First-principles data

DFT (r2SCAN) gives the 96 O atoms in amorphous InGaZnO4 cooled from the melt at 270 K/ps (undefected host, quenched structure no. 3) (remark: not checked against measurements; a learned potential made the glass) an average initial-state O 1s binding energy shift of the 5 atoms bonded to 2 In and 2 Zn, relative to the average over all O atoms of -0.11 eV, an average initial-state O 1s binding energy shift of the 4 atoms bonded to 3 In and 1 Ga, relative to the average over all O atoms of 0.35 eV, an average initial-state O 1s binding energy shift of the 6 atoms bonded to 3 In and 1 Zn, relative to the average over all O atoms of 0.09 eV, an average initial-state O 1s binding energy shift of the 9 atoms bonded to 1 In and 2 Ga, relative to the average over all O atoms of 0.19 eV, an avg. O 1s ΔBE vs. overall mean (initial state, 11 sites bonded to 1 In + 1 Ga + 1 Zn) of -0.12 eV and an avg. O 1s ΔBE vs. overall mean (initial state, 5 sites bonded to 1 In + 1 Ga + 2 Zn) of 0.26 eV. DFT (r2SCAN) gives an ordered alloy formed by replacing 1 out of every 4 Ga atoms with In in gallium mononitride (#186) (wurtzite-type, uncharged Ga3InN4 cell in space group P3m1 with full (0001) monolayers of In, [0001] tensile loading with all other stresses relaxed to zero) a d(In–N) of the most stretched bond at tensile strain ε = 12.5% of 2.473 angstrom, a d(In–N) of the most stretched bond at tensile strain ε = 14% of 2.564 angstrom, a d(In–N) of the most stretched bond at tensile strain ε = 14.6% of 2.599 angstrom, a d(In–N) of the most stretched bond at tensile strain ε = 15% of 2.641 angstrom, a d(In–N) of the most stretched bond at tensile strain ε = 15.6% of 2.673 angstrom and a d(In–N) of the most stretched bond at tensile strain ε = 16.2% of 2.721 angstrom.